Simulation summary

Q: What does TASK give for interstitial oxygen near the 4H-SiC(11-20)/SiO₂ interface (0.6 Å from interface 1 in a-SiO₂, bonded to 2 Si for q = +2 and to 2 Si for q = -2) (remark: one site in one model; its rebonding leaves an atom further out short of a bond; the defect moves or rebonds away from this site; not converged with the cell's size; its depth differs with its charge; the same calculation in HSE06 missed its lab check)?
A: The 0/-2 CTL referenced to the 4H-SiC VBM is 1.91 eV.